Simulation summary

r2SCAN meta-GGA predicts that Sc4CuZn2Al in R-3m has a Cu-site V$_{zz}$ of 1.55 ×10²¹ V/m², an asymmetry parameter of the electric field gradient at Cu of 0.00, a magnitude of e²qQ/h at the Cu site of 8.22 MHz, a highest Cu NQR frequency of 4.11 MHz, a Zn-site V$_{zz}$ of -0.04 ×10²¹ V/m² and an Al-site V$_{zz}$ of -0.42 ×10²¹ V/m².

r2SCAN meta-GGA predicts that BaAuGe3 in I4mm has a Ba-site V$_{zz}$ of 2.23 ×10²¹ V/m², an asymmetry parameter of the electric field gradient at Ba of 0.00, a magnitude of e²qQ/h at the Ba site of 12.7 MHz and a highest Ba NQR frequency of 6.36 MHz.